## gaseous AlBr3(NHMe2), name: tribromo(dimethylamine)aluminium
binary-encounter-Bethe (BEB) theory on G0W0 levels//ωB97X-D3(BJ) results
remark: this method missed its lab check
peak total electron-impact ionization cross section: 24.0 Å²

## gaseous SiCl2I, name: dichloroiodosilyl radical
binary-encounter-Bethe (BEB) theory on G0W0 levels//ωB97X-D3(BJ) results
remark: this method missed its lab check
peak total electron-impact ionization cross section: 15.3 Å²

## gaseous ZrMe4, name: tetramethylzirconium
binary-encounter-Bethe (BEB) theory on G0W0 levels//ωB97X-D3(BJ) results
remark: not checked against measurements
peak total electron-impact ionization cross section: 19.2 Å²
electron energy at the peak of the ionization cross section: 68 eV

## gaseous Bi(SiH3)2, name: bis(silyl)bismuth
binary-encounter-Bethe (BEB) theory on Hartree-Fock orbitals with an ωB97M-V threshold results
remark: this method missed its lab check
peak total electron-impact ionization cross section: 14.4 Å²

## gaseous Se(tBu)2, name: bis(tert-butyl)selenium
binary-encounter-Bethe (BEB) theory on G0W0 levels//ωB97X-D3(BJ) results
remark: this method missed its lab check
peak total electron-impact ionization cross section: 28.7 Å²

## gaseous Nb(NtBu)(OH)2, name: (tert-butylimido)dihydroxoniobium
binary-encounter-Bethe (BEB) theory on G0W0 levels//ωB97X-D3(BJ) results
remark: not checked against measurements
peak total electron-impact ionization cross section: 23.7 Å²
electron energy at the peak of the ionization cross section: 76 eV

## gaseous AsCl2(NEt2), name: dichloro(diethylamino)arsine
binary-encounter-Bethe (BEB) theory on G0W0 levels//ωB97X-D3(BJ) results
remark: this method missed its lab check
peak total electron-impact ionization cross section: 24.7 Å²

## gaseous Ge(Me-amd)2, name: bis(N,N'-dimethylacetamidinato)germanium
binary-encounter-Bethe (BEB) theory on G0W0 levels//ωB97X-D3(BJ) results
remark: this method missed its lab check
peak total electron-impact ionization cross section: 37.0 Å²

## gaseous As(NH2), name: amidoarsenic
binary-encounter-Bethe (BEB) theory on G0W0 levels//ωB97X-D3(BJ) results
remark: this method missed its lab check; a ground state's spin is unsure
peak total electron-impact ionization cross section: 7.21 Å²

## gaseous CF3OH, name: trifluoromethanol
binary-encounter-Bethe (BEB) theory on G0W0 levels//ωB97X-D3(BJ) results
remark: this method missed its lab check
peak total electron-impact ionization cross section: 6.75 Å²

## gaseous MgClI, name: chloroiodomagnesium
binary-encounter-Bethe (BEB) theory on Hartree-Fock orbitals with an ωB97M-V threshold results
remark: this method missed its lab check
peak total electron-impact ionization cross section: 11.3 Å²

## gaseous Y(NHMe)3, name: tris(methylamido)yttrium
binary-encounter-Bethe (BEB) theory on Hartree-Fock orbitals with an ωB97M-V threshold results
remark: not checked against measurements
peak total electron-impact ionization cross section: 20.6 Å²
electron energy at the peak of the ionization cross section: 74 eV